{"compound": "calcium peroxide", "space_group": "Pna2₁, orthorhombic", "system": "(100) facet, outermost layer O, subsurface Ca", "method": "r2SCAN", "specific surface energy [J/m^2]": 1.30}
{"compound": "Cu₈SiSe₆", "space_group": "Pmn2₁, orthorhombic", "system": "point defect Mg_{Cu}, Wyckoff position 2a at (0, 0.09, 0), chemical potentials most favourable to the defect", "method": "r2SCAN with HSE06 band edges", "remark": "By its imaginary polar vibration the perfect crystal would distort at 0 K, and these numbers are for the undistorted form", "defect formation energy at mid-gap [eV]": 0.84}